{"formula": "GaAl2BN4", "sg": "P2/m", "xc": "SCAN", "electron effective mass [m_e]": 0.41}
{"formula": "MnGeO2", "sg": "Cmc21", "case": "ε_biax = +2% in the (010) plane", "xc": "DFT-HSE06", "calculated smallest direct gap [eV]": 2.679, "largest spin moment on one atom [μB]": 4.485}